First-principles data

tetragonal ScPd₄InGa₂ (No. 123); LDA; DOS near E_F (about ±0.2 eV) 0.460 states/eV per atom
tetragonal CsRbLi₂S₂ (No. 99); r2SCAN; orientationally averaged effective hole mass (harmonic average) 1.185 m0
rhombohedral RbKNb₂O₆ (No. 160); PBEsol (remark: without LO-TO splitting); highest Γ-point phonon frequency 869 cm-1
tetragonal LaWN₂ (No. 123); PBEsol; second-order elastic constant C13 100.9 GPa; second-order elastic constant C33 199.2 GPa; second-order elastic constant C44 94.38 GPa; orientationally averaged unscreened plasma frequency 5.595 eV; ω_p (basal plane) 6.183 eV; c-axis Drude plasma frequency 4.175 eV
trigonal MgCd₃SeTe₃ (No. 156), uniaxial [11-20] strain of -0.75%; PBEsol (remark: without LO-TO splitting); highest Γ-point phonon frequency 263 cm-1
ScGa (Cmcm); PBEsol; mean Fermi velocity ⟨v_F⟩ 3.122 10⁵ m/s
tetragonal LaPdGe₂Si (No. 107); r2SCAN; volume per atom 20 A^3/atom
monoclinic ZrVC (No. 12); PBEsol; DOS near E_F (about ±0.2 eV) 0.727 states/eV per atom; Hill-averaged shear modulus G_H 67.31 GPa; isotropic Young's modulus in the Voigt–Reuss–Hill (VRH) scheme 177.7 GPa; orientationally averaged unscreened plasma frequency 3.269 eV; bulk resistivity × MFP, directional mean 12.88 10⁻¹⁶ Ω m²; Hill-averaged Poisson ratio 0.320
tetragonal NbNi₄ (No. 87), at the lattice parameters of NbPt₄; MS2; DOS near E_F (about ±0.2 eV) 1.648 states/eV per atom
trigonal MgHfCu₂Ga₂ (No. 164); PET-OMAD-S (machine-learned potential); wavenumber of the lowest-lying optical phonon at the Brillouin zone centre (negative if imaginary) 64.12 cm-1
rhombohedral Y₂Ga₂AlN₅ (No. 160); HSE06; theoretical band gap 2.6 eV
hexagonal Zr₃NbC₂N₂ (No. 187); PET-OMAD-S (machine-learned potential); formation energy per atom -1.3 eV/atom
LiScAuAl (F-43m); PET-MAD-S 1.6 (machine-learned potential); formation energy per atom -0.6 eV/atom
cubic RhSn₂ (No. 225); LDA (VWN); DOS near E_F (about ±0.2 eV) 0.402 states/eV per atom; mean Fermi velocity ⟨v_F⟩ 8.197 10⁵ m/s
tetragonal VSnO₄ (No. 109); r2SCAN (remark: doubtful: the cell and its end members may not have kept one structure); energy of mixing ΔE_mix (reference states: SnO₂ and VO₂, both in space group P42/mnm) 49.14 meV per atom
tetragonal IrIn₆ (No. 123), -3% isotropic strain within the (001) plane; mBEEF; DOS near E_F (about ±0.2 eV) 0.456 states/eV per atom